First-principles data

* strontium-doped HfO2 in the polar Pca2_1 phase, Sr on 3.12% of cation sites with compensating V_O on 1.56% of O sites, (001) film at -1% biaxial strain, one quasi-random Hf31SrO63 cell, lowest unconstrained path found for polarization reversal in 32 formula units: r²SCAN+rVV10 (remark: not checked against measurements; the path passes a structure below both polar states) switching barrier 33.2 meV per formula unit
* oxidative addition reaction Rh(CH2CHCH2)(CO) + NH3 → RhH(CH2CHCH2)(NH2)(CO) in the gas phase: PBE0-D3(BJ)//ωB97X-D3(BJ) (remark: the same calculation in ωB97M-V missed its lab check on activation energies) activation enthalpy at 298 K (from separated reactants, singlet path) 23.4 kJ/mol
* aluminum-doped HfO2 in the polar Pca2_1 phase, Al on 6.25% of cation sites with compensating V_O on 1.56% of O sites, (111) film at -1% biaxial strain, one quasi-random Hf30Al2O63 cell, single domain, axis 1 the long one and 3 along the polarization as counted from fluorite: DFT-LDA (remark: not checked against measurements) piezoelectric constant d33,f of a clamped film (along its normal) -4.47 pm/V
* Cl substituting for Ni at the coincidence interface of NiAl(110) with Si-terminated 3C-SiC(111), one solute atom per 1.16 nm², matched at 10:14 surface cells, rotated by 10.9°, SiC strained by 1.4% and -0.6%: DFT (PBEsol) (remark: the same calculation in r2SCAN missed its lab check; an idealized interface, with no sites tried inside the SiC; includes a transfer of charge that parted faces wouldn't have) Rice-Wang change in the work of separation per solute atom (negative if embrittling) (solute on the SiC fracture surface) -3.08 eV
* monoclinic HfO2 (P21/c), N on O's site next to interstitial H, on the O site with 3 Hf neighbours at a mean 2.08 Å, net spin 1 μB at charge +1 and 0 μB at charge 0: HISS (remark: one charge is never the lowest (negative U); the host also self-traps holes; such barriers missed their lab check, and real ones can be far lower) classical capture barrier from the configuration-coordinate curves (hole capture at charge 0) 0.04 eV, Marcus capture barrier (hole capture at charge 0) 0.02 eV
* pair of neutral Zn and Ir atoms in vacuum, lowest electronic state found, head-on collision, by centre-of-mass energy: scalar-relativistic MP2 (remark: not checked against measurements; lacks spin-orbit coupling, which matters here; less sure, as one determinant describes the pair poorly) distance of closest approach (at 1 eV) 1.909 Å, distance of closest approach (at 3 eV) 1.768 Å, distance of closest approach (at 10 eV) 1.591 Å, distance of closest approach (at 30 eV) 1.370 Å
* antipolar orthorhombic (Pbca) HfO2 with Sn on 6.25% of cation sites and uncompensated O vacancies on 3.12% of O sites, stress-free, one quasi-random Hf30Sn2O62 cell: DFT-LDA (remark: not checked against measurements) energy relative to the polar Pca21 phase -15.5 meV per formula unit
* gas-phase reaction MoCl3(NH2)2 → MoCl2(NH2)2 + Cl: a collision-limit estimate on ωB97M-V//PBE0-D3(BJ) (remark: not checked against measurements) log10 of an upper bound on the high-pressure rate constant in s⁻¹ (200 °C) -11.9, log10 of an upper bound on the high-pressure rate constant in s⁻¹ (300 °C) -6.7, log10 of an upper bound on the high-pressure rate constant in s⁻¹ (400 °C) -3.0
* amorphous InGaZnO4 cooled from the melt at 270 K/ps, O atom (bonded to 1 Ga and 3 Zn; 2.67 Å from the defect) at interstitial H (charge +1; as a hydroxyl; nearest metals Zn at 2.5 Å, Zn at 2.5 Å, In at 2.7 Å, Ga at 3.0 Å and Ga at 3.0 Å): DFT (r2SCAN) (remark: not checked against measurements; a learned potential made the glass; without the cell's charged background, about 0.2 eV higher per unit of positive charge; with the core hole its sign may differ) initial-state O 1s binding-energy shift (relative to its element's mean in the defect-free film) 0.25 eV, initial-state O 1s binding-energy shift (relative to the same atom without the defect) 0.15 eV
* near-interface Si DB (back bonds to 2 Si + 1 Ge) in nitrided SiO2/strained Si0.75Ge0.25(110) (lattice-matched to Si), 1.0 Å into the Si0.75Ge0.25 from interface 2: DFT (r2SCAN) (remark: one site in one model; the same calculation in HSE06 failed its lab check on Si and SiC) transition level above valence band of Si0.75Ge0.25 (0/-1) 0.43 eV
* aqueous conversion of [Pb(C2H7NO)(H2O)4]²⁺ (distorted pentagonal pyramidal, singlet, ligand bound by 1 alcohol OH and 1 amine N, protonated at coordinated alcohol O) to [Pb(C2H7NO)(H2O)2]²⁺ (seesaw, singlet, ligand bound by 1 alcohol OH and 1 amine N, protonated at coordinated alcohol O), balanced by liquid water; ligand, in any protonation state: ethanolamine: LC-ωPBE-D3(BJ)/SMD//B3LYP-D4 with no outer waters (remark: not checked against measurements) standard Gibbs energy change at 25 °C -13.9 kJ/mol
* gas-phase dissociative electron attachment e⁻ + SnEt → Sn + C2H5⁻: B2GP-PLYP-D3(BJ)//ωB97X-D3(BJ) (remark: not checked against measurements; an atom's spin-orbit lowering may be too small) thermochemical threshold energy at 0 K 2.37 eV
* La-doped brookite TiO2 (2 La on Ti sites and 1 oxygen vacancy per 8 f.u.), lowest arrangement found, stress-free, space group P1: r²SCAN+rVV10 (remark: not checked against measurements; the brookite cell is probably only metastable; the brookite cell is partly reconstructed; the brookite cell's phonons weren't tested) mean bond length of La 2.436 Å, effective coordination number of La 6.7, mean bond length of Ti 1.926 Å, effective coordination number of Ti 5.2
* the reaction Ru(C6H6)(chd)* → Ru(cyclo[CCHCHCHCHCH])(chd)* + H* on Ru(0001) precovered with 3.8 CO per nm², 1.59 nm² cell, chd: 1,3-cyclohexadiene: RPBE//rev-vdW-DF2 reverse activation barrier from the separately adsorbed products 1.77 eV
* thermal ALD of Mo on Mo(110) from Mo(acac)3, then chd, doses: 10 Pa for 2 s then 100 Pa for 10 s, with 5 s purges, acac: acetylacetonate, chd: 1,3-cyclohexadiene: a mean-field microkinetic model on RPBE//rev-vdW-DF2 (worse than guessing on published processes) (remark: this model missed its lab check; the precursor already loosens a ligand as it lands; the model has no sink for the precursor's carbon, so any that stays limits growth; no growth of Mo, with solid Mo2C favoured; that may be false, as this functional puts deposition too far uphill) net Mo growth per cycle (100 °C) 0.00 atoms/nm², net Mo growth per cycle (200 °C) 0.00 atoms/nm², net Mo growth per cycle (400 °C) 0.00 atoms/nm²
* wurtzite indium nitride, vanadium incorporated on the In sublattice: DD-RSH-CAM (remark: a further charge may be stable; this method missed its lab check) highest stable charge 2 e, lowest stable charge 0.00 e
* the gas-phase reaction HfI4 + Si(O)(OSiH3)2 → Hf(OSiI(OSiH3)2)I3, second reactant: a molecular model of a silanone, which is an Si=O; surface modeled: silica: collision theory for hard spheres 5 Å across (remark: not checked against measurements; no saddle was found, and the real rate may be far lower) log10 of an upper bound on the rate constant in cm³ molecule⁻¹ s⁻¹ (100 °C, high-pressure limit) -9.7, log10 of an upper bound on the rate constant in cm³ molecule⁻¹ s⁻¹ (200 °C, high-pressure limit) -9.6, log10 of an upper bound on the rate constant in cm³ molecule⁻¹ s⁻¹ (300 °C, high-pressure limit) -9.6, log10 of an upper bound on the rate constant in cm³ molecule⁻¹ s⁻¹ (400 °C, high-pressure limit) -9.6
* otherwise hydrogen-covered (111) surface of silicon, reaction CH3* + H* → CH4(g) (recombinative desorption) at two neighbouring top atoms (Si-CH3 and Si-H), 1.15 nm² cell: r²SCAN+rVV10 (remark: a state with two lone dangling bonds may have a lower, spin-polarized form) change in the cell's outward dipole (after the step, with any gaseous product gone, from the surface before the step) -0.12 e Å
* gas-phase dissociative electron attachment e⁻ + GeCl3(dmp) → GeCl3⁻ + dmp, dmp: 3-dimethylaminopropyl: B2GP-PLYP-D3(BJ)//ωB97X-D3(BJ) (remark: not checked against measurements) thermochemical threshold energy at 0 K -0.35 eV
* amorphous In-Ga-Zn oxide (In:Ga:Zn = 3:1:1), In atom (bonded to 6 O; 3.92 Å from the defect) at an O vacancy holding one H (charge +1; as H on metal; the missing O was bonded to 2 In and 1 Ga; nearest metals Ga at 1.6 Å, In at 2.2 Å, In at 2.6 Å, In at 3.2 Å and In at 3.6 Å): LAK on r²SCAN geometries (remark: such values missed their lab check, which had only other elements; a learned potential made the glass; the sign means little, as η is near 1) quadrupole coupling C_Q of ¹¹⁵In -162 MHz
* Ga-Zn-O in the amorphous phase (Ga:Zn at. ratio 5:1), O atom (bonded to 2 Ga and 1 Zn; to 1 Ga and 2 Zn without the defect; 3.75 Å from the defect) at interstitial H (charge +1; as a hydroxyl; nearest metals Ga at 2.4 Å, Ga at 2.6 Å, Ga at 2.6 Å, Ga at 2.8 Å and Ga at 3.4 Å): LAK on r²SCAN geometries (remark: such values missed their lab check; a learned potential made the glass; includes a lasting rearrangement of the glass) quadrupole coupling C_Q of ¹⁷O 3.38 MHz
* bare monoclinic ZrO2(-111), surface Zr atom (bonded to 6 O, and to N of the adsorbate; 0.8 Å below the adsorbate-free surface's top heavy atom; one of 2 alike) beside intact adsorbed Hf(NEtMe)4, coverage 0.75 per nm²: r²SCAN ΔSCF on r²SCAN+rVV10 geometries (remark: its lab check passed, but had no case like this; its calibration, in a metal, may not carry over; less sure for a transition metal in a compound) core-level Zr 3d5/2 binding energy (from the vacuum level of the adsorbate-free surface, calibrated to one measured line) 186.43 eV
* bare α-Al2O3(1-102), recoil ejection of Al from the surface, kick along the outward normal to the Al atom, which has 5 Al-O bonds to the surface and lies 0.41 Å below the highest atom, 1.22 nm² cell at 0 K, one trajectory after a recoil of 19.8 eV: r²SCAN molecular dynamics gain in potential energy (at 4.59 fs) 1.70 eV, gain in potential energy (at 9.53 fs) 4.86 eV, gain in potential energy (at 14.11 fs) 7.21 eV, gain in potential energy (at 20.33 fs) 9.54 eV, gain in potential energy (at 27.47 fs) 10.78 eV, gain in potential energy (at 33.87 fs) 11.72 eV
* single Hf atom on freestanding 1H-phase TaS2 monolayer with two S vacancies on opposite faces at nearest sites, where it lands: rev-vdW-DF2 (remark: the same calculation in r2SCAN+rVV10 missed its lab check) distance from the sheet's mid-plane 2.20 Å
* bare CoSi2(111), ending in a Si-Co-Si trilayer, O atom (in C3H5O; bonded to C, and to Si of the surface) of reacted EtCOOH (split into C3H5O (on Co and Si) and OH (on Si)), coverage 0.91 per nm²: PBEsol ΔSCF on r²SCAN+rVV10 geometries (remark: not checked against measurements; other products may be lower) core-level O 1s binding-energy shift (relative to O bonded to C in gaseous EtCOOH, after adding the adsorbate-free surface's work function) -1.11 eV
* an antiparallel bilayer of SnS2 in AbC AcB stacking, under a vertical pressure of 8 GPa, sites lettered from the bottom, anions in capitals: rev-vdW-DF2 (remark: not checked against measurements) valence band maximum relative to the vacuum above -6.477 eV, conduction band minimum relative to the vacuum above -5.451 eV
* Mo native oxide, modeled as a-MoO3 with 4.1 OH/nm², bis(cyclopentadienyl)dihydridomolybdenum adsorbed, 1.46 nm² cell: transition-state theory on r²SCAN+rVV10 (remark: not checked against measurements; one patch of a glass that a learned potential made) Arrhenius activation energy of molecular desorption (250 °C) 1.91 eV, log10 of the prefactor of molecular desorption in s⁻¹ (250 °C) 18.6, log10 of the rate constant of molecular desorption in s⁻¹ (150 °C) -4.1, log10 of the rate constant of molecular desorption in s⁻¹ (250 °C) 0.2, log10 of the rate constant of molecular desorption in s⁻¹ (350 °C) 3.2, log10 of the rate constant of molecular desorption in s⁻¹ (450 °C) 5.3
* clean GaN(0001)-2×2 with Ga adatoms, band of the antisymmetric stretch of H bonded to two Ga (mixed with the symmetric stretch of H bonded to two Ga; one mode per cell) at the reacting site after the step H2(g) → H* + H* (at an adatom and the nearest rest atom (bare Ga and bare Ga)), 1.0 nm² cell: r²SCAN+rVV10 (remark: the product may have lower forms) harmonic wavenumber 1351 cm-1, harmonic wavenumber with D in place of H 956 cm-1
* gas-phase dissociative ionization e⁻ + InH2(OMe) → InH(OMe)⁺ + H + 2 e⁻: ωB97M-V//ωB97X-D3(BJ) (remark: not checked against measurements) thermochemical threshold energy at 0 K 9.95 eV
* hexagonal Ti2AlC (P6_3/mmc), V_Al–B complex, B next to 4 Al and 4 Ti: PBEsol on rescaled r²SCAN geometries (remark: not checked against measurements) binding energy of interstitial B to the vacancy (positive if they attract, without zero-point energy) 0.90 eV, binding energy of interstitial B to the vacancy (positive if they attract, with zero-point energy from r2SCAN) 0.93 eV
* Cl-substituted anatase TiO2(101), with 1.7 O/nm² of the initially bare surface replaced by 2 Cl per O, reaction O(surface) + 2 HCl(g) → 2 Cl(surface) + H2O(g), 1.16 nm² cell: r²SCAN+rVV10 (remark: not checked against measurements) mean reaction energy (from zero up to this coverage) -1.03 eV, mean reaction energy (from 0.9 per nm² up to this coverage) -1.03 eV
* β-silicon nitride, C_Si–C_N pair, charge +1, C1 symmetry: PBEsol at r²SCAN's lattice (remark: the structure may be metastable in r2SCAN) mean distance from C to 3 N neighbours (for the defect's C nearest to N, 84-site cell, one k-point) 1.516 Å, bond length C-C (at the defect, 84-site cell, one k-point) 1.692 Å